Calculations on an O vacancy close to the interface between SiO<sub>2</sub> and 4H-SiC(1-100) (d = 5.5 Å from interface 1 into a-SiO<sub>2</sub>, local coordination 2 × Si) with HISS (remark: one site in one model; the same calculation in HSE06 missed its lab check) yield a transition level above valence band of 4H-SiC (+2/0) of 0.89 eV.